hexagonal Ca5MgSe6 (space group P-62m, hexagonal) | PET-MAD-S 1.6 (machine-learned potential) (remark: doubtful: the cell and its end members may not have kept one structure) | excess enthalpy over a mechanical mixture of P63mc MgSe and P63mc CaSe 21.07 meV per atom